According to rev-vdW-DF2, the band of the O-H stretch of OH bonded to Hf (the 2nd highest in wavenumber of 3 such; one mode per cell) at the reacting site before the step Hf-O-H* + ZnEt2 → Hf-O-ZnEt* + C2H6 (earlier: HfCl4 binds at O-H and loses Cl as HCl, then H2O replaces the grafted group's Cl with OH, releasing HCl (three times)) on OH-terminated α-cristobalite SiO2(101) with 4.9 single Si-OH groups per nm² (1.6 nm² cell) has a mean internuclear distance r of the bonds taking part in the stretch of 0.969 Å.